Computed values

| Formula | Space group | System | Method | Remark | Result |
|---|---|---|---|---|---|
| tetragonal Ga4S | I4/m | - | r2SCAN+rVV10 | - | density 5.81 g/cm³; energy above competing phases 361 meV/atom; cohesive energy 2.99 eV/atom; states at Fermi level 0.33 per eV per atom |
| (100)-oriented rock-salt PbTe surface | Fm-3m | - | r2SCAN+rVV10 | - | surface energy 0.36 J/m² |
| (211)-oriented cubic Nd2Pt2O7 surface | Fd-3m | - | r2SCAN | - | work function 4.98 eV |
| HfTaB4 | P6/mmm | - | r2SCAN | - | shear modulus 236 GPa; Young's modulus 554 GPa |
| HfV2O6 | C2/m | - | r2SCAN+U | without scattering by spins | lattice thermal conductivity along a at 300 K by the Boltzmann equation in r2SCAN+U 5.32 W/(m K); lattice thermal conductivity along b at 300 K by the Boltzmann equation in r2SCAN+U 8.85 W/(m K); lattice thermal conductivity along c at 300 K by the Boltzmann equation in r2SCAN+U 7.16 W/(m K); lattice thermal conductivity in its best direction at 300 K by the Boltzmann equation in r2SCAN+U 8.85 W/(m K); mean lattice thermal conductivity with one isotope of each element at 300 K by the Boltzmann equation in r2SCAN+U 7.03 W/(m K) |
| Sr5Rh14B10 | Fmmm | (012) surface | r2SCAN | - | surface energy 1.68 J/m² |
| (10-14)-oriented alpha-AlF3 surface | R-3c | - | r2SCAN | - | surface energy 1.17 J/m² |
| hexagonal Ni3In | - | - | r2SCAN | - | density 9.52 g/cm³; energy above competing phases 54 meV/atom; cohesive energy 4.13 eV/atom; states at Fermi level 0.64 per eV per atom |
| CaSiO3 | P21/c | - | r2SCAN with the gap of HSE06, with independent particles | - | film's extinction coefficient k at 193 nm 0.00; film's refractive index n at 193 nm 1.88 |
| (101)-oriented orthorhombic La4O4TeS2 surface | Amm2 | - | r2SCAN | - | surface energy 0.64 J/m² |
| Si3As4 | P-43m | - | AMSET without the carriers' screening of phonons (r2SCAN's bands fitted to HSE06's, with spin-orbit coupling) | - | mobility of electrons at 600 K by AMSET 390 cm²/(V s); peak power factor with electrons at 600 K by AMSET 67.1 μW/(cm K²); Seebeck coefficient with 10¹⁹ electrons per cm³ at 600 K by AMSET -358 μV/K; peak figure of merit with electrons at 600 K for an assumed lattice 1.77; mobility of electrons at 600 K by AMSET along the second-best axis 390 cm²/(V s); rate at which polar phonons scatter electrons in the pure crystal at 600 K 10.0 per ps |
| rhombohedral Sc2N | R-3m | - | r2SCAN | - | mean ε2 of the transitions between bands from 800 to 2500 nm 17.6; mean absorption of a small sphere in water from 700 to 1350 nm 7.9 μm² per μm³; mean absorption of a small sphere in water from 400 to 700 nm 27.0 μm² per μm³ |